First-principles data

Formula	Space group	System	Method	Remark	Result
Zr3Cu2	I4/mmm	-	PET-OMat-S (machine-learned potential)	-	E_f -0.1 eV per atom
Ta5W	P4/mmm	-	r2SCAN	-	ρ × λ parallel to the c axis 9.492 10⁻¹⁶ Ω m²
TaVMoRh	F-43m	-	PET-OMat-S (machine-learned potential)	-	lowest zone-centre optic mode frequency (negative when imaginary) 155.7 1/cm
LiSr2CuO4	P4/mmm	on the lattice of LiSr2AgO4	HSE06	without LO-TO splitting	highest Γ-point phonon frequency 563 1/cm
YSi2	P6/mmm	+1.6% uniaxial deformation along [0001]	SOGGA	-	density of electronic states g(E) within roughly 0.2 eV on either side of the Fermi level 0.574 states/eV per atom; ⟨vF⟩ 7.024 10⁵ m/s; tension-positive uniaxial stress 1.930 GPa
Ca2Pd3Zn	R-3m	-	PBEsol	-	elastic stiffness constant C33 166.3 GPa; elastic stiffness constant C44 28.94 GPa; polarization-averaged intraband plasma energy 4.256 eV; Drude ħω_p (ab-plane component) 3.806 eV; ωp ∥ c 5.036 eV; ρ × λ (directional average) 18.02 10⁻¹⁶ Ω m²
Ir2Cu	I4/mmm	-	HSE06	-	cell volume per atom 14 A^3/atom
MgScAu2Si2	P-6m2	-	PBEsol	-	density of electronic states g(E) within roughly 0.2 eV on either side of the Fermi level 0.329 states/eV per atom; G_Hill 59.14 GPa; Hill Young's modulus EH 151.3 GPa; elastic stiffness constant C11 225.8 GPa; elastic stiffness constant C12 98.30 GPa; elastic stiffness constant C13 66.67 GPa
W5NbAl2	P-4m2	-	PET-OMAD-S (machine-learned potential)	-	elastic stiffness constant C44 93.98 GPa; Poisson's ratio (Hill) 0.283; longitudinal wave velocity of the polycrystalline aggregate 5.178 km s⁻¹; transverse sound velocity vt of the polycrystalline aggregate 2.848 km s⁻¹; elastic Debye temperature θD 379.2 K
LaYCu2O4	P-3m1	-	PBEsol	-	cell volume per atom 16 A^3/atom
MgLa3Y2	P4/mmm	-	PBEsol	-	basal-plane ρλ 13.03 10⁻¹⁶ Ω m²; ρ × λ parallel to the c axis 23.77 10⁻¹⁶ Ω m²; Poisson's ratio (Hill) 0.298; longitudinal wave velocity of the polycrystalline aggregate 3.205 km s⁻¹; transverse sound velocity vt of the polycrystalline aggregate 1.720 km s⁻¹; elastic Debye temperature θD 180.3 K
KLiCdO2	P3m1	-	r2SCAN	-	cell volume per atom 14 A^3/atom
MoAu3	Pmmn	-	LDA	-	density of electronic states g(E) within roughly 0.2 eV on either side of the Fermi level 1.131 states/eV per atom; spin polarization near the Fermi level 32.23 %; max. atomic spin moment ms 0.493 μ_B
Zr3Nb3SiAs2	P-62m	-	PBEsol	-	calculated bandgap energy 0.0 eV
NiB4	R-3m	-	LDA	-	density of electronic states g(E) within roughly 0.2 eV on either side of the Fermi level 0.179 states/eV per atom
ZrVNb2N4	Pmm2	same cell size and shape as ZrTaNb2N4	PBEsol	-	intrinsic resistivity at 300 K 55 μΩ·cm
Pb2HgZn3Te6	P3m1	-	PBEsol	-	cell volume per atom 34 A^3/atom
AgIn2PSe2	I-4m2	-	optPBE-vdW	-	E_f -0.3 eV per atom
Pt2Mo-type VNi2	-	-	r2SCAN	-	density of electronic states g(E) within roughly 0.2 eV on either side of the Fermi level 0.816 states/eV per atom; ⟨vF⟩ 3.641 10⁵ m/s
Ag8In	I4/mmm	-	LAK	-	density of electronic states g(E) within roughly 0.2 eV on either side of the Fermi level 0.270 states/eV per atom
CmNi2	Fd-3m	-	PBEsol	not the ground state	lowest zone-centre optic mode frequency (negative when imaginary) 106.6 1/cm
Na2LiRhH6	P-3m1	+0.8% equibiaxial strain in (0001)	TPSS	-	calculated minimum direct energy gap 3.384 eV
Cs2AgCl7	I4/mmm	uniaxially strained by +2.4% along [001], zero transverse strain	BEEF-vdW	-	calculated bandgap energy 0.9 eV
SnSi2Ge3N8	Pm	-	HSE06	-	directional harmonic mean hole mass ⟨1/mh*⟩⁻¹ 1.369 m0; G_Hill 82.61 GPa; Hill Young's modulus EH 218.3 GPa; highest Γ-point phonon frequency of the simulation cell 1022 1/cm; SnSi5N8–SnGe5N8 mixing energy (Pm endmembers as reference) -2.954 meV per atom; Poisson's ratio (Hill) 0.322